| formula | space group | system | method | mean atomic volume [Å3/atom] |
|---|---|---|---|---|
| Ti$_7$Al$_{16}$AuO$_{40}$ | Fmm2 | - | r2SCAN | 10.2 |
| OsV$_3$Ta$_2$ | P6$_3$/mmc | - | r2SCAN | 15.1 |
| Ba5Co5O14 | P-3m1 | - | r2SCAN | 13.6 |
| Mg2Cd2Te3Se | P-4m2 | - | r2SCAN | 32.5 |
| Sc$_3$C | R$\bar{3}$m | NSP calculation | r2SCAN+rVV10 | 19.6 |
| AgBaLi$_3$ | P2$_1$/m | - | r2SCAN+rVV10 | 27.3 |
| Ta$_8$Cu$_{24}$OSe$_{31}$ | R3m | - | r2SCANh | 22.9 |
| CuNi$_2$Y$_2$ | Immm | - | r2SCAN | 17.8 |
| CaTb2Zn3 | P4/mmm | - | r2SCAN+rVV10 | 22.8 |
| As$_2$Te$_3$O$_{11}$ | P$\bar{1}$ | - | r2SCAN+rVV10 | 14.5 |
| Ir$_2$NbTi$_3$ | Pmmm | - | r2SCAN | 15.6 |
| Ti2MoIr | Fm-3m | - | r2SCAN | 15.0 |
| MoB$_4$ | Immm | - | r2SCAN+rVV10 | 8.5 |
| SnIn$_5$ | Cmmm | - | r2SCAN | 26.6 |
| TiZr$_{15}$Ca$_{16}$O$_{48}$ | P$\bar{1}$ | - | r2SCAN0 | 12.6 |
| ordered ZnSe$_{0.25}$S$_{0.75}$ | R3m | - | r2SCAN | 20.3 |